Calculated properties

| formula | symmetry | case | theory | result | expt. |
|---|---|---|---|---|---|
| orthorhombic ordered Hf0.75Zr0.25O2 | Amm2 | -2.4% uniaxial strain along [010] | DFT (PBEsol) | cell length a 3.613 Å; length of lattice vector b 6.949 Å; unit-cell parameter c 10.31 Å; mass per unit volume 9.679 g/cm^3; mean NN distance 2.051 Å; shortest bond length from Zr to its first coordination sphere 2.048 Å | - |
| orthorhombic Rb2Pd3Te4 | Fddd | - | DFT (PBE) | cell length a 6.909 Å; length of lattice vector b 11.99 Å; unit-cell parameter c 28.91 Å; mass per unit volume 5.552 g/cm^3; mean NN distance 2.940 Å; shortest bond length from Te to its first coordination sphere 2.645 Å | - |
| rhombohedral manganese(II) oxide | R-3m | - | DFT (PBEsol) | cell length a 3.147 Å; unit-cell parameter c 7.284 Å; mass per unit volume 5.658 g/cm^3; mean NN distance 2.185 Å | a = 4.45 Å (NaCl type, rhombohedrally distorted); MnO (manganosite, cubic, Fm-3m): density 5.37 g/cm³ |
| tetragonal ordered In0.5Al0.5Sb | I-42d | +3% biaxial strain in the (001) plane | DFT (PBEsol) | cell length a 6.529 Å; unit-cell parameter c 12.25 Å; mass per unit volume 4.901 g/cm^3; mean NN distance 2.735 Å; shortest bond length from Al to its first coordination sphere 2.697 Å; d_max from Al to its first coordination shell 2.697 Å | - |
| L10 FeNi | P4/mmm | - | DFT (PBEsol) | cell length a 2.467 Å; unit-cell parameter c 3.534 Å; mass per unit volume 8.842 g/cm^3; mean NN distance 2.467 Å; shortest bond length from Fe to its first coordination sphere 2.467 Å; d_max from Fe to its first coordination shell 2.483 Å | a = 2.533, c = 3.582 Å (tetrataenite, X-ray diffraction); FeNi (tetrataenite, P4/mmm): density 8.28 g/cm³ |
| TaPtSe4 | P2/m | - | r2SCAN+D3(BJ) | cell length a 5.954 Å; length of lattice vector b 3.644 Å; unit-cell parameter c 6.275 Å; mass per unit volume 8.439 g/cm^3; mean NN distance 2.547 Å; conventional unit cell angle β 90.23 deg | - |
| monoclinic LuScTa2O8 | Cm | -3% uniaxial strain along [100] | DFT (r2SCAN) | cell length a 12.75 Å; length of lattice vector b 3.968 Å; unit-cell parameter c 6.985 Å; mass per unit volume 6.950 g/cm^3; mean NN distance 1.947 Å; shortest bond length from Lu to its first coordination sphere 2.093 Å | - |
| Ru3Ir | Imm2 | +1.6% biaxial strain in the (100) plane | DFT (PBEsol) | cell length a 2.674 Å; length of lattice vector b 8.676 Å; unit-cell parameter c 4.753 Å; mass per unit volume 14.92 g/cm^3; mean NN distance 2.668 Å; shortest bond length from Ru to its first coordination sphere 2.666 Å | - |
| 3R-molybdenum ditelluride | - | - | rVV10 | cell length a 3.610 Å; unit-cell parameter c 21.35 Å; mass per unit volume 7.259 g/cm^3; mean NN distance 2.770 Å | MoTe2 (hexagonal, P63/mmc): density 7.78 g/cm³ (powder, theoretical density from lattice constants) |
| Sr2NbTiO6 | P4/mmm | +4.5% biaxial strain in the (001) plane | DFT (PBEsol) | cell length a 4.137 Å; unit-cell parameter c 7.757 Å; mass per unit volume 5.152 g/cm^3; mean NN distance 2.150 Å; shortest bond length from O to its first coordination sphere 1.923 Å; d_max from O to its first coordination shell 2.069 Å | - |
| monoclinic Y2ZrO5 | C2/c | +0.75% biaxial strain in the (001) plane | DFT (PBEsol) | cell length a 11.81 Å; length of lattice vector b 5.529 Å; unit-cell parameter c 7.603 Å; mass per unit volume 5.123 g/cm^3; mean NN distance 2.119 Å; shortest bond length from Zr to its first coordination sphere 2.090 Å | - |
| hexagonal Cs2TiPCl | P-6m2 | - | DFT (r2SCAN) | cell length a 4.297 Å; unit-cell parameter c 11.65 Å; mass per unit volume 3.389 g/cm^3; mean NN distance 3.027 Å | - |